Calculated properties

| Crystal | Symmetry | Case | Functional | Remark | Result |
|---|---|---|---|---|---|
| ZnInGaO₄ | R3m, No. 160 | K substituting for In (KIn) | DD-RSH-CAM | further charges may be stable | emission linewidth at 300 K for electron capture by the 0 charge state 0.63 eV |
| La₂Hf₂O₇ pyrochlore | - | Nb substituting for Hf (NbHf) | r2SCAN with HSE06 band edges | - | emission FWHM at 300 K for hole capture in charge state 0 0.70 eV |
| BaTe₄O₉ | C2/c, No. 15 | vanadium substituting for Te, site 8f at 0.11 0.17 0.28 | r2SCAN with HSE06 band edges | - | emission FWHM at 300 K for hole capture in charge state 0 0.73 eV |
| stannite Cu₂ZnGeSe₄ | I-42m, No. 121 | Ge on the Zn site (GeZn) | HSE06 | further charges may be stable | emission linewidth at 300 K for electron capture by the +1 charge state 0.30 eV |
| monazite-type BiPO₄ | P2₁/c, No. 14 | Fe substituting for Bi (FeBi) | r2SCAN with HSE06 band edges | - | emission FWHM at 300 K for hole capture in charge state -1 0.66 eV |
| InP | - | P on the In site (PIn) | HSE06 | - | emission FWHM at 300 K for hole capture in charge state +1 0.32 eV |
| Hf₃O₃N₂ | Cmcm, No. 63 | Nb substituting for Hf (NbHf), site 8f at 0 0.14 0.56 | r2SCAN with HSE06 band edges | further charges may be stable | emission FWHM at 300 K for hole capture in charge state 0 0.61 eV |
| matlockite-type SrClF | P4/nmm | interstitial H | r2SCAN with HSE06 band edges | further charges may be stable | emission FWHM at 300 K for hole capture in charge state -1 0.71 eV |
| CuAu-type CuInS₂ | - | In on the S site (InS) | HSE06 | - | emission FWHM at 300 K for hole capture in charge state 0 0.29 eV |
| tetragonal Ba₂YTaO₆ | - | Mg substituting for Y (MgY) | r2SCAN with HSE06 band edges | - | emission linewidth at 300 K for electron capture by the 0 charge state 0.67 eV |
| fergusonite LaNbO₄ | - | Nb interstitial (Nbᵢ) | r2SCAN with HSE06 band edges | - | emission linewidth at 300 K for electron capture by the +5 charge state 0.60 eV |
| Y₆WO₁₂ | R-3, No. 148 | W interstitial (Wᵢ) | r2SCAN with HSE06 band edges | further charges may be stable | emission linewidth at 300 K for electron capture by the +6 charge state 0.68 eV |
| Sr4CaO5 | I4/m | N on O's site, site 2b at 0 0 0.5 | r2SCAN with HSE06 band edges | - | emission FWHM at 300 K for hole capture in charge state -1 0.56 eV |